Simulation summary

adsorbed oxygen on a single-layer Ni skin on Cu(111) (slab strained by +1.2%) was studied in the mean of r2SCAN and BEEF-vdW (remark: may be unconverged), where its work function shift at 1/4 ML coverage equals 0.74 eV. Within LDA (VASP, on a learned potential's structure), a Σ5(310) boundary in W with B segregated interstitially at both position 1 and position 2 is found to have a segregation energy per point defect of -3.42 eV. Within OrbMol (a learned potential, on PBE0 structures), the insertion As(NH2) + H3Si–SnH3 → H3Si–As(NH2)–SnH3 is found to have a ΔE‡ for insertion of 6.98 kJ mol⁻¹, a reaction energy ΔE of -186.91 kJ mol⁻¹ and a singlet-triplet energy difference of the attacking reactant of -11.80 kJ mol⁻¹. a Σ5(210) boundary in Cu with Si segregated to interstitial position 1 and to the small-volume substitutional position was studied in r2SCAN (our DFT code, relaxing), where its segregation energy per point defect equals -0.19 eV, its GB energy equals 0.577 J/m2, its excess volume equals 1.85 Å and its RA equals 0.8676 fΩ m². Within kinetic Monte Carlo on r2SCAN (VASP), O/W(110) after exposure to 30 L of O2 at 400 K is found to have an oxygen coverage of 0.47 ML. the insertion of InH into the H3CH2Si–Cl bond was studied in CCSD(T) at the basis limit, where its ΔE‡ for insertion equals 74.27 kJ mol⁻¹ and its reaction energy ΔE equals -51.41 kJ mol⁻¹. an oxygen adlayer on a Sc(0001) slab strained by +1.4% was studied in PET-MAD (a learned potential), where its adsorption energy E_ads of O at 1/4 monolayer equals -7.58 eV, its differential O adsorption energy from 1/4 to 1/2 ML equals -7.22 eV, its adsorption energy of oxygen on increasing the coverage from 1/2 to 1 ML equals -7.21 eV and its out-of-plane O vibration frequency at 1/4 monolayer equals 392 cm^-1. Within the mean of r2SCAN and BEEF-vdW, the O-covered Ir–Rh–Ir(111) surface is found to have an adsorption energy E_ads of O at 1/4 monolayer of -1.67 eV, a differential O adsorption energy from 1/4 to 1/2 ML of -1.30 eV, an adsorption energy of oxygen on increasing the coverage from 1/2 to 1 ML of -0.384 eV, an out-of-plane O vibration frequency at 1/4 monolayer of 490 cm^-1 and an energy to exchange the top two layers with adsorbed oxygen of -0.17 eV atom⁻¹. the O adlayer formed by exposing a monolayer of Ru on Pt(111) to 30 langmuir of O2 at 400 K was studied in kinetic Monte Carlo on BEEF-vdW (Quantum ESPRESSO), where its oxygen coverage equals 0.71 ML. the As dopant occupying Si site 6 in the amorphous Ti0.50Si0.50 contact film on Si (wide sample 3, neighboring atoms: 7 Ti and 2 Si) was studied in HSE06 with spin–orbit coupling, where its segregation energy E_seg from the bulk equals -0.591 eV and its ΔSBH for electrons equals 0.00285 eV. Within MP2 (PySCF, basis: jun-cc-pV(Q+d)Z), the insertion SiHCl + H3Si–NH2 → H3Si–SiHCl–NH2 is found to have a dissociation energy of the complex back to reactants of 93.35 kJ mol⁻¹, a ΔE‡ for insertion of -31.12 kJ mol⁻¹ and a reaction energy ΔE of -213.44 kJ mol⁻¹. Within HSE06 with spin–orbit coupling, substitutional Sb on Si site 1 (2 Ti and 3 Si neighbors) in the film of the amorphous Ti0.33Si0.67/Si contact (sample 2) is found to have a segregation energy E_seg from the bulk of -1.21 eV and a ΔSBH for electrons of -0.165 eV.